Computed values

[HSE06] CuZn2GaTe4 in #121: theoretical Eg^dir = 1.75 eV
[r²SCAN+rVV10] alpha-TiNI: heat of formation = -1.39 eV/atom
[r2SCAN] Bi14O20(SO4) in Cm: ρ_calc = 8.47 g cm⁻³, E_compound − E_competing phases = -12 meV per atom, energy of cohesion = 3.98 eV/atom
[r2SCAN] Sr3Tl2Sn in #65, (131) slab: NH3 adsorption energy ΔE_ads in the molecular state from r2SCAN = -0.75 eV
[r²SCAN+rVV10] Gd3RuO7 in #63: heat of formation = -3.02 eV/atom
[HSE06, on the structure from r²SCAN, of the electrons alone, at long wavelengths] Ge5Si11 in #1: refractive index n (HSE06) = 3.464, birefringence at the HSE06 level = 0.004
[r2SCAN] Y2InN in #194, (10-10) slab: surface energy γ = 0.98 J/m²
[r2SCAN] La3Pd4As4 in #71: bulk modulus K = 101 GPa